First-principles data

Compound, Case, Theory, Remark, Result
pair of neutral In and Cs atoms in vacuum, "lowest electronic state found, relative to the separated-atom limit", scalar-relativistic CCSD(T), not checked against measurements, interaction energy at a separation of 1.6 Å 32.70 eV; interaction energy at a separation of 1.8 Å 16.92 eV; interaction energy at a separation of 2 Å 8.837 eV; interaction energy at a separation of 2.2 Å 4.567 eV; interaction energy at a separation of 2.4 Å 2.247 eV; interaction energy at a separation of 2.6 Å 0.968 eV
pair of neutral N and Pt atoms in vacuum, "lowest electronic state found, relative to the separated-atom limit", scalar-relativistic MP2, "not checked against measurements; lacks spin-orbit coupling, which matters here", interaction energy at a separation of 1.4 Å -1.472 eV; interaction energy at a separation of 1.5 Å -3.298 eV
an isolated pair of neutral Ge and Sb atoms, "lowest electronic state found, relative to the separate atoms", scalar-relativistic r2SCAN, not checked against measurements, interaction energy at a separation of 2.2 Å -2.342 eV
pair of neutral P and Sc atoms in vacuum, "lowest electronic state found, relative to the separated-atom limit", scalar-relativistic PBE0, not checked against measurements, interaction energy at a separation of 1 Å 74.84 eV; interaction energy at a separation of 1.1 Å 46.87 eV; interaction energy at a separation of 1.2 Å 29.77 eV; interaction energy at a separation of 1.3 Å 19.01 eV; interaction energy at a separation of 1.4 Å 11.79 eV; interaction energy at a separation of 1.5 Å 6.911 eV
pair of neutral He and Tc atoms in vacuum, "lowest electronic state found, relative to the separated-atom limit", scalar-relativistic MP2, not checked against measurements, interaction energy at a separation of 0.3 Å 776.8 eV; interaction energy at a separation of 0.35 Å 550.0 eV; interaction energy at a separation of 0.4 Å 394.0 eV; interaction energy at a separation of 0.45 Å 285.5 eV; interaction energy at a separation of 0.5 Å 209.6 eV; interaction energy at a separation of 0.6 Å 117.9 eV
pair of neutral Na and Al atoms in vacuum, "lowest electronic state found, relative to the separated-atom limit", scalar-relativistic LDA, not checked against measurements, interaction energy at a separation of 1.4 Å 8.496 eV; interaction energy at a separation of 1.5 Å 6.327 eV; interaction energy at a separation of 1.6 Å 4.728 eV; interaction energy at a separation of 1.8 Å 2.574 eV; interaction energy at a separation of 2 Å 1.119 eV; interaction energy at a separation of 2.2 Å 0.163 eV
pair of neutral S and Mn atoms in vacuum, "lowest electronic state found, relative to the separated-atom limit", scalar-relativistic LDA, not checked against measurements, interaction energy at a separation of 1.8 Å -4.196 eV
pair of neutral Se and Zr atoms in vacuum, "lowest electronic state found, relative to the separated-atom limit", scalar-relativistic MP2, not checked against measurements, interaction energy at a separation of 0.9 Å 256.6 eV; interaction energy at a separation of 1 Å 168.1 eV; interaction energy at a separation of 1.1 Å 110.9 eV; interaction energy at a separation of 1.3 Å 47.42 eV; interaction energy at a separation of 1.4 Å 30.64 eV; interaction energy at a separation of 1.5 Å 18.25 eV